Formula; Space group; Case; Functional; Result
B2 CoTi; Pm-3m; wavelength: 633, thickness: 10; DFT (r2SCAN); "b* value -6; C* 6; planar-surface α_s 49 %; visible light transmittance of a film 10 nm thick 21 %; hyperbolic bandwidth 0.00 eV; 633 nm reflectivity contrast between light polarizations 0 points"
CuAgKO4; C2/m; wavelength: 633, thickness: 10; DFT (r2SCAN); "b* value -17; C* 17; planar-surface α_s 78 %; visible light transmittance of a 10 nm thick film 82 %; hyperbolic bandwidth 0.67 eV"
Al2Ni2Er3Si2; Amm2; wavelength: 633, thickness: 10; DFT (PBEsol); "b* value 4; C* 5; planar-surface α_s 47 %; visible light transmittance of a film 10 nm thick 21 %; hyperbolic bandwidth 0.00 eV; 633 nm reflectivity contrast between light polarizations 9 points"